Simulation summary

VASP (PBEsol with hybrid band edges) run on SnS with 10^18.56 sodium dopant atoms per cubic centimetre, synthesized at 300 °C with the anion share set to 1 finished: log₁₀ of the hole density in cm⁻³ = 18.61, dopant supersaturation = -0.274 eV
VASP (PBEsol with hybrid band edges) run on aluminum-doped 4H-SiC with a doping concentration of 10^19 cm⁻³, annealed at 1250 °C after growth at 1400 °C, an anion share of 0.9 and a hydrogen pressure of 10^−4 bar (remark: hydrogen from H2 or its compound with the anion, whichever gives it the lower chemical potential) finished: log₁₀ of the hole density in cm⁻³ = 16.61, decimal logarithm of the compensation charge density in cm⁻³ = 15.86, log₁₀ of the solubility C_sol in cm⁻³ = 19.00, dopant supersaturation = -0.00124 eV